Calculated properties

## YZr2Ga (Cmcm)
r2SCAN results
ε″ (interband, 3 eV): 13
ε″ (interband, 5 eV): 6.0

## V₂B (I4/mcm, No. 140)
r2SCAN results
electric field gradient V_zz at V: 2.28 ×10²¹ V/m²
electric field gradient asymmetry η at the vanadium nucleus: 0.36
magnitude of e²qQ/h at the V site: 2.86 MHz
highest V NQR frequency: 0.606 MHz
electric field gradient V_zz at B: 1.26 ×10²¹ V/m²
electric field gradient asymmetry η at the boron nucleus: 0.00

## La4Bi2SbSe (P2/m)
r2SCAN+rVV10 results
lanthanum 5d density of states at the Fermi energy per eV per lanthanum atom: 0.45
lanthanum 4f density of states at the Fermi energy per eV per lanthanum atom: 0.074
bismuth 6s density of states at the Fermi energy per eV per bismuth atom: 0.001
bismuth 6p density of states at the Fermi energy per eV per bismuth atom: 0.079
antimony 5s density of states at the Fermi energy per eV per antimony atom: 0.002
antimony 5p density of states at the Fermi energy per eV per antimony atom: 0.071

## MnCl₂F (C2/m, No. 12)
r2SCAN+U results
nearest-neighbour Mn–F distance: 1.93 angstrom
nearest-neighbour Mn–Cl distance: 2.28 angstrom

## Cs₃Sm₂HoTe₆ (C2/m, No. 12)
r2SCAN+rVV10 results
conduction-band effective mass: 0.46 mₑ

## ScV₂Al₂₀ (Fd3̄m, No. 227)
r2SCAN results
bare intraband plasma frequency ħω_p: 2.70 eV
lowest-energy plasmon: 16.65 eV
negative of the ratio of the real to the imaginary part of the permittivity at 633 nm: 0.28
solar-weighted absorptance of an optically thick sample: 30 %
visible light transmission (VLT) through a 10 nm film: 14 %
mean interband ε″ (800–2500 nm): 88

## La₆As₃PSe₂ (C2/m, No. 12)
r2SCAN+rVV10 results
remark: metallic, and in good metals electrons carry most of the heat
K/G: 1.71
longitudinal acoustic velocity: 4.70 km s⁻¹
transverse speed of sound: 2.70 km s⁻¹
average sound speed v_avg: 3.00 km s⁻¹
Debye temperature T_D: 291 K
glass limit of κ_lat: 0.60 W/m·K

## ZrIrCu (Cmcm, No. 63)
r2SCAN results
ε″ (interband, 0.5 eV): 85
ε″ (interband, 0.75 eV): 47
ε″ (interband, 1 eV): 29
ε″ (interband, 1.25 eV): 21
ε″ (interband, 1.5 eV): 23
ε″ (interband, 2 eV): 20

## K₂LiTmCl₆ (P2₁/c, No. 14)
r2SCAN+rVV10 results
VB1–VB2 splitting: 0.00 eV

## YScPd4Ga2 (P-6m2)
r2SCAN results
occupation n_4s per Ga atom: 1.2
occupied Ga 4s band centre relative to E_F: -6.76 eV
occupation n_4p per Ga atom: 2.3
occupied Ga 4p band centre relative to E_F: -3.05 eV

## MgIr₂Al (Fm3̄m, No. 225)
r2SCAN results
iridium 5d density of states at the Fermi energy per eV per iridium atom: 0.27
aluminum 3p density of states at the Fermi energy per eV per aluminum atom: 0.18

## CaCo₂GeC (Cmcm, No. 63)
r2SCAN results
volume-specific absorption cross-section σ_abs/V of a small sphere in H₂O (400–700 nm): 15 μm²/μm³
volume-specific absorption cross-section σ_abs/V of a small sphere in H₂O (700–1350 nm): 5.9 μm²/μm³